Computed values

Compound	Space group	Case	Theory	Remark	Result
WN	Pm-3m	dissolved Fe, rich limits set by the pure elements or spontaneous vacancies, ignoring other compounds	RPBE on r2SCAN geometries	not checked against measurements; this route is in doubt	equilibrium activation energy of diffusion as an interstitial, from its most stable site (W-rich) 6.31 eV; equilibrium activation energy of diffusion as an interstitial, from its most stable site (N-rich) 6.31 eV
molybdenum monophosphide (MoP)	P-6m2, no. 187	solute V atoms, chemical potentials bounded by the elemental phases or spontaneous vacancy formation, competing compounds not considered	RPBE on r2SCAN geometries	not checked against measurements	equilibrium activation energy of diffusion as an interstitial, from its most stable site (Mo-rich) 6.02 eV; equilibrium activation energy of diffusion as an interstitial, from its most stable site (P-rich) 7.27 eV
NiSi2	Fm-3m	dissolved Li, rich limits set by the pure elements or spontaneous vacancies, ignoring other compounds	PBEsol on r2SCAN geometries	not checked against measurements	equilibrium activation energy of diffusion as an interstitial, from its most stable site (Ni-rich) 4.24 eV; equilibrium activation energy of diffusion as an interstitial, from its most stable site (Si-rich) 3.56 eV
NbN	P-6m2	dissolved Au, rich limits set by the pure elements or spontaneous vacancies, ignoring other compounds	PBEsol on r2SCAN geometries	not checked against measurements	equilibrium activation energy of diffusion as an interstitial, from its most stable site (Nb-rich) 9.92 eV; equilibrium activation energy of diffusion as an interstitial, from its most stable site (N-rich) 12.58 eV
zirconium(III) nitride (ZrN)	Fm-3m, no. 225	solute Rh atoms, chemical potentials bounded by the elemental phases or spontaneous vacancy formation, competing compounds not considered	r²SCAN	not checked against measurements	equilibrium activation energy of diffusion as an interstitial, from its most stable site (Zr-rich) 5.92 eV; equilibrium activation energy of diffusion as an interstitial, from its most stable site (N-rich) 6.63 eV
TaC	Fm-3m	dissolved Rh, rich limits set by the pure elements or spontaneous vacancies, ignoring other compounds	r²SCAN	not checked against measurements	equilibrium activation energy of diffusion as an interstitial, from its most stable site (Ta-rich) 6.98 eV; equilibrium activation energy of diffusion as an interstitial, from its most stable site (C-rich) 7.61 eV
W2C	P-31m	dissolved Re, rich limits set by the pure elements or spontaneous vacancies, ignoring other compounds	optB86b-vdW on r2SCAN geometries	not checked against measurements	equilibrium activation energy of diffusion as an interstitial, from its most stable site (W-rich) 6.01 eV; equilibrium activation energy of diffusion as an interstitial, from its most stable site (C-rich) 6.09 eV
Ta4N5	I4/m, no. 87	solute W atoms, chemical potentials bounded by the elemental phases or spontaneous vacancy formation, competing compounds not considered	r²SCAN	not checked against measurements	equilibrium activation energy of diffusion as an interstitial, from its most stable site (Ta-rich) 5.45 eV; equilibrium activation energy of diffusion as an interstitial, from its most stable site (N-rich) 7.41 eV
zirconium boride (ZrB2)	P6/mmm, no. 191	solute In atoms, chemical potentials bounded by the elemental phases or spontaneous vacancy formation, competing compounds not considered	optB86b-vdW on r2SCAN geometries	not checked against measurements; may not be converged with the cell's size; this route is in doubt	equilibrium activation energy of diffusion as an interstitial, from its most stable site (Zr-rich) 10.33 eV; equilibrium activation energy of diffusion as an interstitial, from its most stable site (B-rich) 12.81 eV
divanadium nitride (V2N)	P-31m, no. 162	solute Re atoms, chemical potentials bounded by the elemental phases or spontaneous vacancy formation, competing compounds not considered	RPBE on r2SCAN geometries	not checked against measurements	equilibrium activation energy of diffusion as an interstitial, from its most stable site (V-rich) 5.85 eV; equilibrium activation energy of diffusion as an interstitial, from its most stable site (N-rich) 7.12 eV
Mo2C	Pbcn	dissolved Na, rich limits set by the pure elements or spontaneous vacancies, ignoring other compounds	r²SCAN	not checked against measurements	equilibrium activation energy of diffusion as an interstitial, from its most stable site (Mo-rich) 4.86 eV; equilibrium activation energy of diffusion as an interstitial, from its most stable site (C-rich) 5.11 eV
titanium diboride (TiB2)	P6/mmm, no. 191	solute Zn atoms, chemical potentials bounded by the elemental phases or spontaneous vacancy formation, competing compounds not considered	r²SCAN	not checked against measurements; may not be converged with the cell's size; this route is in doubt	equilibrium activation energy of diffusion as an interstitial, from its most stable site (Ti-rich) 8.42 eV; equilibrium activation energy of diffusion as an interstitial, from its most stable site (B-rich) 9.15 eV